orthorhombic LaYNiIr in Amm2; r²SCAN; permittivity at 633 nm (ε1) 0.34; permittivity at 633 nm (ε2) 24
monoclinic Bi5Al2O12 in C2/m; r²SCAN; energy of formation -1.67 eV per atom
PbBi2S4 in Pnma; r²SCAN+rVV10; bulk modulus 34 GPa [experiment: bulk modulus 51 GPa (galenobismutite, single crystal, third-order Birch-Murnaghan fit to 20.9 GPa, X-ray diffraction under pressure)]
orthorhombic Sc2MgZr5 in Amm2; r²SCAN; magnetisation 0.063 T; spin polarisation at Fermi level -16 %